First-principles data

With the Boltzmann equation for a metal (r²SCAN, scaled by Ziman's formula, with PBEsol's spin-orbit correction), we obtain for CsHf3Bi5 (P6/mmm, no. 191) (spin-orbit: if heavy) a phonon-limited resistivity at 77 K by Ziman's formula in r2SCAN, with any correction for spin-orbit coupling of 14.46 μΩ cm.

Calculations on Sc3BiSb2 (Immm, no. 71) (spin-orbit: if heavy) with the Boltzmann equation for a metal (r²SCAN, scaled by Ziman's formula, with PBEsol's spin-orbit correction) yield a phonon-limited resistivity at 77 K by Ziman's formula in r2SCAN, with any correction for spin-orbit coupling of 2.99 μΩ cm.

Calculations on Ti2TaVC4 (I-4m2, no. 119) (spin-orbit: if heavy) with the Boltzmann equation for a metal (r²SCAN, scaled by Ziman's formula, with PBEsol's spin-orbit correction) yield a phonon-limited resistivity at 77 K by Ziman's formula in r2SCAN, with any correction for spin-orbit coupling of 7.06 μΩ cm.

Calculations on Sc5Tl2O2 (P4/mmm, no. 123) with the Boltzmann equation for a metal (r²SCAN, scaled by Ziman's formula, with PBEsol's spin-orbit correction) yield a phonon-limited resistivity at 77 K by Ziman's formula in r2SCAN, with any correction for spin-orbit coupling of 5.12 μΩ cm.

Calculations on CaHfSb (P4/nmm, no. 129) (spin-orbit: if heavy) with the Boltzmann equation for a metal (r²SCAN, scaled by Ziman's formula, with PBEsol's spin-orbit correction) yield a phonon-limited resistivity at 77 K by Ziman's formula in r2SCAN, with any correction for spin-orbit coupling of 4.99 μΩ cm.

Calculations on Th3As2Se (Immm, no. 71) (spin-orbit: if heavy) with the Boltzmann equation for a metal (r²SCAN, scaled by Ziman's formula, with PBEsol's spin-orbit correction) yield a phonon-limited resistivity at 77 K by Ziman's formula in r2SCAN, with any correction for spin-orbit coupling of 4.01 μΩ cm.

With the Boltzmann equation for a metal (r²SCAN, scaled by Ziman's formula, with PBEsol's spin-orbit correction), we obtain for TaSiP (P4/nmm, no. 129) (spin-orbit: if heavy) a phonon-limited resistivity at 77 K by Ziman's formula in r2SCAN, with any correction for spin-orbit coupling of 6.18 μΩ cm.

With the Boltzmann equation for a metal (r²SCAN, scaled by Ziman's formula, with PBEsol's spin-orbit correction), we obtain for Mg2HfZr2 (I4/mmm, no. 139) a phonon-limited resistivity at 77 K by Ziman's formula in r2SCAN, with any correction for spin-orbit coupling of 4.99 μΩ cm.

Calculations on LuNiSi3 (Cmmm, no. 65) (spin-orbit: if heavy) with the Boltzmann equation for a metal (r²SCAN, scaled by Ziman's formula, with PBEsol's spin-orbit correction) yield a phonon-limited resistivity at 77 K by Ziman's formula in r2SCAN, with any correction for spin-orbit coupling of 3.27 μΩ cm.

Calculations on TaPt2 (Cmcm, no. 63) (spin-orbit: if heavy) with the Boltzmann equation for a metal (r²SCAN, scaled by Ziman's formula, with PBEsol's spin-orbit correction) yield a phonon-limited resistivity at 77 K by Ziman's formula in r2SCAN, with any correction for spin-orbit coupling of 5.52 μΩ cm.

Calculations on Y3P2Te (P-3m1, no. 164) (spin-orbit: if heavy) with the Boltzmann equation for a metal (r²SCAN, scaled by Ziman's formula, with PBEsol's spin-orbit correction) yield a phonon-limited resistivity at 77 K by Ziman's formula in r2SCAN, with any correction for spin-orbit coupling of 2.44 μΩ cm.

With the Boltzmann equation for a metal (r²SCAN, scaled by Ziman's formula, with PBEsol's spin-orbit correction), we obtain for LuPd2Au2 (Cmmm, no. 65) (spin-orbit: if heavy) a phonon-limited resistivity at 77 K by Ziman's formula in r2SCAN, with any correction for spin-orbit coupling of 1.99 μΩ cm.